First-principles data

| Formula | Space group | Case | Theory | Remark | Result |
|---|---|---|---|---|---|
| decomposition CH2CCH* → CHCCH* + H* over Si-terminated PtSi(011), indexed with b < a < c | - | - | rev-vdW-DF2 | - | C-H distance in the transition state (breaking bond) 1.48 Å; magnitude of the transition state's imaginary frequency (rigid slab) 799 cm-1; net Bader charge on the adsorbate in the transition state -1.06 e; zero-point correction to the forward barrier -0.18 eV |
| the aqueous cleavage of the Si-N bond of Si(NHSiH3)(NH2)2-NHSiH3 (a cluster model of silicon nitride) by F⁻ | - | 3 further explicit waters, etchant at 1 mol/L, associative path | ωB97M-V/SMD//B3LYP-D4 | this method missed its lab check; in ωB97M-V/SMD it lies below a neighboring minimum, so is no barrier from that side | Gibbs energy of the second transition state relative to the separated reactants (H transfer, 25 °C) 70.4 kJ/mol |
| gaseous SiF(OH)⁻ | - | doublet, anion of: fluoro(hydroxo)silicon | ωB97X-D3(BJ) | more diffuse functions might bind the anion more; the ion is at best metastable | zero-point energy 0.403 eV |
| V3CAs | Cmcm, no. 63 | r2SCAN structure, axes a < c < b | r2SCAN | - | mean Fermi velocity 3.08 ×10⁵ m/s |
| fluorinated α-Al2O3(0001) with 15.3×10¹⁴ F/cm² | - | ligand transfer F* + Si(CH3)4 → CH3* + SiF(CH3)3, which hands CH3 to a top Al atom (originally bonded to 3 O and 3 F), 1.37 nm² cell | HSE06-D3(BJ)//r2SCAN+rVV10 | not checked against measurements; a surface atom is also pulled from its site | reaction energy (from the separated reactants to the adsorbed products, before desorption) 1.72 eV |
| SiH2F2* → SiH2F* + F* on Mo(111) | - | - | harmonic transition-state theory on rev-vdW-DF2 | this method missed its lab check on barriers; it probably has a faster way to split | log10 of the forward rate constant in s⁻¹ (200 °C) 11.4; log10 of the forward rate constant in s⁻¹ (300 °C) 11.7; log10 of the forward rate constant in s⁻¹ (400 °C) 11.8; log10 of the backward rate constant in s⁻¹ (300 °C, per site at unit coverages) 1.8; log10 of the reaction probability per collision from the gas (300 °C) 0.0 |
| hydrolytic scission of the Si–C bond of Si(OSiH3)3–CH3, a molecular model of low-k organosilicate glass, promoted by ethylenediamine (EDA) in water | - | 3 further explicit waters, etchant at 1 mol/L, associative path | ωB97M-V/SMD//B3LYP-D4 | this method missed its lab check | Gibbs energy barrier at 25 °C (largest rise from the reactants or any minimum reached first) 154.7 kJ/mol; log10 of the Eyring rate per bond in s⁻¹ (25 °C, 1 mol/L of etchant) -14.3; log10 of the second-order Eyring rate constant per bond in L mol⁻¹ s⁻¹ (25 °C, dilute limit) -14.3 |
| amorphous oxide with a metal composition of In:Ga:Zn = 4:1:1 | - | Zn atom (bonded to 4 O and 1 H; to 5 O without the defect; 2.19 Å from the defect) at an O vacancy holding one H (charge +1; as H on metal; the missing O was bonded to 2 In, 1 Ga and 1 Zn; nearest metals Ga at 2.0 Å, Zn at 2.2 Å, In at 2.4 Å, In at 2.6 Å and In at 2.8 Å) | r2SCAN | such values missed their lab check; a learned potential made the glass; the sign means little, as η is near 1 | quadrupole coupling C_Q of ⁶⁷Zn 20.6 MHz; field-gradient asymmetry η 0.99 |
| clean (100)-oriented TiN surface | - | reaction [C2H6N]* + WCl5 → Cl* + [C2H6N]WCl4* at a full inhibitor layer of bis(dimethylamino)dimethylsilane (bound by SiMe2(NMe2)2 → SiC4H12N* + C2H6N*; 1.1 per nm²), 1.78 nm² cell, gas at 10 Pa | transition-state theory on r2SCAN+rVV10 | not checked against measurements; from a constrained structure, not a true saddle; its electronic state is in doubt; the constraint may raise the top; the top lies beyond the product, and no barrier on the way was located; with estimated vibrations | log10 of the prefactor of the reaction from the adsorbed state in s⁻¹ (400 °C) 13.2 |
| ordered Hf0.5Zr0.5O2 | Pc, no. 7 | copper substituting for hafnium, net spin 1 μB at charge -2 and 0 μB at charge -3 | HSE06 | the host also self-traps holes; from an extrapolated curve; such barriers missed their lab check, and real ones can be far lower | classical capture barrier from the configuration-coordinate curves (hole capture at charge -3) 1.76 eV |
| the gas-phase dissociation CH2OH → HOCH + H | - | parent molecule: hydroxymethyl radical | B2GP-PLYP-D3(BJ)//ωB97X-D3(BJ) | not checked against measurements | bond dissociation energy at 0 K 3.54 eV |
| the gas-phase dissociation Zr(SH) → Zr + SH | - | - | B2GP-PLYP-D3(BJ)//ωB97X-D3(BJ) | not checked against measurements; a ground state's spin is unsure; an atom's spin-orbit lowering may be too small; the neutral has a lower form | bond dissociation energy at 0 K 3.46 eV |
| clean CoSi2(111) surface with Si–Co–Si trilayer termination | - | Ti atom (bonded to 4 Cl, and to Co and 2 Si of the surface) of intact adsorbed TiCl4, coverage 0.91 per nm² | PBEsol ΔSCF on r2SCAN+rVV10 geometries | its lab check passed, but had no case like this; its calibration, in a metal, may not carry over; at best metastable, as a reacted form is lower; less sure for a transition metal in a compound | core-level Ti 2p3/2 binding energy (from the Fermi level, calibrated to one measured line) 455.17 eV |
| amorphous In2O3 | - | O atom (bonded to 3 In; to 4 In without the defect; 3.31 Å from the defect) at an O vacancy holding one H (charge +1; as H on metal; the missing O was bonded to 4 In; nearest metals In at 2.0 Å, In at 2.5 Å, In at 2.6 Å, In at 3.0 Å and In at 3.7 Å) | r2SCAN | such values missed their lab check; a learned potential made the glass | quadrupole coupling C_Q of ¹⁷O 3.57 MHz; field-gradient asymmetry η 0.25 |
| CCCHO on Rh(211) | - | - | r2SCAN+rVV10//rev-vdW-DF2 | the same calculation in rev-vdW-DF2 missed its lab check; the slab's lower magnetic state isn't used | formation energy (against CH4(g), H2O(g) and H2(g)) 3.94 eV |
| 4H-SiC | P63mc, no. 186 | manganese substituting for silicon, 4H polytype, charge -2, spin 5/2, on the hexagonal site of Si, about C3v symmetry, nucleus: C with 3 Si at 1.81 to 1.82 Å and 1 Mn at 2.07 Å, 2.07 Å from the atom with the most spin | HSE06 | - | principal ¹³C hyperfine value (smallest in size) -3.12 MHz; principal ¹³C hyperfine value (middle in size) -5.93 MHz; principal ¹³C hyperfine value (largest in size) -5.93 MHz; core-polarization part of the isotropic ¹³C hyperfine coupling 0.30 MHz |